First-principles data

[r2SCAN] MgCu2GeSe4 in I-42m, +3% uniaxial strain along [001]: energy relative to the unstrained cell = 2.699 meV/atom, uniaxial stress, positive in tension = 1.314 GPa
[PET-OMAD-S+D3(BJ) (machine-learned potential)] BaO6SSe in R3, +0.8% biaxial strain in the (0001) plane: energy relative to the unstrained cell = 0.589 meV/atom, mean in-plane stress, positive in tension = 0.472 GPa
[SCAN+rVV10] AgHSe in Aem2, +2% biaxial strain in the (100) plane: energy relative to the unstrained cell = 0.942 meV/atom, mean in-plane stress, positive in tension = 0.467 GPa
[LAK] tetragonal PbTiO3 in P4mm, -3.6% uniaxial strain along [100]: energy relative to the unstrained cell = 7.541 meV/atom, uniaxial stress, positive in tension = -4.664 GPa
[SevenNet-0+D3(BJ) (machine-learned potential)] BaMgO8S2 in R-3, +2.4% biaxial strain in the (10-10) plane: energy relative to the unstrained cell = 4.481 meV/atom, mean in-plane stress, positive in tension = 2.251 GPa
[r2SCAN] B2GeMgO6 in R-3, +4.5% biaxial strain in the (11-20) plane: energy relative to the unstrained cell = 34.21 meV/atom, mean in-plane stress, positive in tension = 12.66 GPa
[PET-OMAD-S+D3(BJ) (machine-learned potential)] BaO8P2Si in C2/m, -3% uniaxial strain along [010]: energy relative to the unstrained cell = 8.851 meV/atom, uniaxial stress, positive in tension = -7.710 GPa
[r2SCAN] cubic magnesium peroxide, -3% biaxial strain in the (001) plane: energy relative to the unstrained cell = 17.22 meV/atom, mean in-plane stress, positive in tension = -10.25 GPa
[vdW-DF-C09] rutile germania in P42/mnm, +4.5% shear strain between [001] and [110]: energy relative to the unstrained cell = 7.979 meV/atom, shear stress = 5.883 GPa
[AM05] Al3As2N in I-4m2, +0.75% uniaxial strain along [110]: energy relative to the unstrained cell = 0.362 meV/atom, uniaxial stress, positive in tension = 0.892 GPa
[r2SCAN] ordered Ge0.25Si0.75 in R3m, +0.8% biaxial strain in the (0001) plane: energy relative to the unstrained cell = 1.749 meV/atom, mean in-plane stress, positive in tension = 1.738 GPa
[SevenNet-l3i5 (machine-learned potential)] As2B4PSb in R3m, +0.5% biaxial strain in the (11-20) plane: energy relative to the unstrained cell = 0.543 meV/atom, mean in-plane stress, positive in tension = 1.205 GPa